First-principles data

adsorbate-free Al(111) surface, ordered monolayer of the alkyne C12H5F17 (R-C≡CH → RCC* + ½ H2, R = 1H,1H,2H,2H-perfluorodecyl), 3.63 molecules per nm², 1 per cell / optB88-vdW on rev-vdW-DF2 geometries (remark: not checked against measurements; noisy by about 0.05 eV) / work function of the uncoated surface 4.23 eV
bare Rh(111), ordered monolayer of the thiol C6H5F9S (R-SH → RS* + ½ H2, R = 1H,1H,2H,2H-perfluorohexyl), 2.68 molecules per nm², 1 per cell / optB88-vdW on rev-vdW-DF2 geometries (remark: not checked against measurements; noisy by about 0.05 eV) / work function of the uncoated surface 5.46 eV